Calculated properties

Within r2SCAN+rVV10, the etch step *Zr + *OH + HF(g) → *Zr-F + H2O(g) (HF turning OH into H2O) on hydroxylated monoclinic ZrO2(001) surface bearing 7.5 bridging OH/nm² (lateral cell area of 1.07 nm²) (remark: not checked against measurements; a better way to the gas may need less) is found to have an E_des(product) of 0.60 eV.
Within r²SCAN, the CsCl-type IrAl(110) / about 10 Å of melt-quenched TaN / CsCl-type IrAl(110) junction (averaged over 3 small configurations, listed bottom upward, close-packed rows parallel) (remark: this method missed its lab check; a learned potential made the glass) is found to have a rigid-separation work at the weakest cleavage plane of 3.85 J m-2 and a relaxed separation work at the cut weakest under rigid separation of 2.69 J m-2.
Within TASK, Fe replacing Ga near the interface of an amorphous Al2O3 layer on amorphous InGaZnO4 (d_int = 2.3 Å (in a-InGaZnO4, from interface #1)) (remark: one site in one model; the glass itself may hold the carrier; the same calculation in HSE06 missed its lab check) is found to have an ε(+1/0) − E_VBM, a-InGaZnO4 of 0.51 eV.
Within rev-vdW-DF2//r2SCAN+rVV10, SiMe3(NHSiMe3) adsorbed on Si(111), with one H on each top Si atom (coverage 0.87 per nm², intact) (remark: not checked against measurements) is found to have an E_ads (negative for stable adsorption) of -0.43 eV.
Ga on Hf's site in HfZrO4 (Pc) (net spin 0 μB at charge -1 and 1 μB at charge -2) was studied in HSE06 (remark: one charge is never the lowest (negative U); the host itself traps this carrier about as well), where its charge-state transition level (−/2−) referenced to the VBM equals 5.46 eV and its charge-state transition level (−/2−) under the CBM equals 0.16 eV.
Within rev-vdW-DF2//PBE0-D3(BJ), the gas-phase reaction WOCl → WO + Cl (remark: spin-orbit coupling is treated only roughly; a ground state's spin is unsure) is found to have a molar enthalpy of reaction at 298 K of 437.5 kJ mol⁻¹.
Within r²SCAN, (O2)_i in a-InZnO (In:Zn = 1:3) (mean over sites beside voids) (remark: a learned potential made the glass; not checked against measurements, and a related check on crystals missed) is found to have an effective correlation energy U_eff of 0.35 eV.
Within HSE06 on r2SCAN geometries, a Ga atom (bonded to 4 O; 3.90 Å from the defect) at an O vacancy holding one H (charge -1; as H on metal; the missing O was bonded to 2 In and 2 Ga; nearest metals In at 2.0 Å, In at 2.3 Å, Ga at 2.3 Å, Ga at 2.3 Å and In at 2.9 Å) in amorphous In-Ga-Zn oxide (In:Ga:Zn = 3:2:1) (remark: such values missed their lab check; a learned potential made the glass; it may ionize in a larger cell; metals trap two of the electrons, and in HSE06 such forms are almost never as stable as charge +1; the sign means little, as η is near 1) is found to have a ⁷¹Ga quadrupolar coupling constant C_Q of -16.7 MHz.
The reaction Sc (adatom) + In (top layer) → Sc (top layer) + In (adatom) (an adatom's exchange into the top layer) on clean InN (10-10) (1.61 nm² slab cell) was studied in rev-vdW-DF2//r2SCAN+rVV10 (remark: not checked against measurements), where its reaction barrier equals 0.25 eV and its activation energy for the back reaction equals 1.92 eV.
yttrium-doped wurtzite GaN (8.33% of cation sites) (relaxed lattice parameters and positions (zero stress), one Ga44Y4N48 SQS, no configurational averaging) was studied in HSE06 on r2SCAN+rVV10 geometries (remark: this method missed its lab check), where its computed bandgap energy (counting any defect levels) equals 3.21 eV.
A substitutional Au impurity at the Ta site (Au_Ta) in cubic TaC (Fm-3m, #225) (chemical potentials bounded by the elemental phases or spontaneous vacancy formation, competing compounds not considered) was studied in r²SCAN (remark: not checked against measurements), where its Au impurity formation energy in the Ta-rich limit, referenced to bulk Au equals 6.03 eV and its Au impurity formation energy in the C-rich limit, referenced to bulk Au equals 5.40 eV.
a substrate-free brookite-type TiO2 film ((001) orientation, 6 cation layers) (planes indexed using lattice constants 9.2, 5.4, 5.1 Å, after adsorption of 2 NH3 on each face of the 50 Å² cell) was studied in r2SCAN+rVV10 (remark: not checked against measurements), where its surface stress f_xx (x along the 5.44 Å cell edge, tensile > 0) equals 0.35 N/m, its surface stress perpendicular to the 5.44 Å cell edge (tensile positive) equals -0.28 N/m and its absolute off-diagonal component of the surface stress tensor, with one axis along the 5.44 Å cell edge equals 0.02 N/m.